Simulation summary

CrAs2 [C2/m] (+4.5% uniaxial strain along [001]) was studied in r2SCAN, where its maximum distance from Cr to its first-shell neighbors equals 2.910 Å and its mean ε_trans equals -0.824 %.
Nb5Cr [Cmmm] (under 20 GPa pressure) was studied in r2SCAN, where its maximum distance from Cr to its first-shell neighbors equals 2.757 Å and its (V − V_0)/V_0 equals -8.924 %.
Within r2SCAN, V3Cr2W7 [Immm] (biaxial ε_∥ = +2.4%, (100) plane) is found to have a maximum distance from Cr to its first-shell neighbors of 2.704 Å and a relative change in the (100) interplanar spacing of -2.258 %.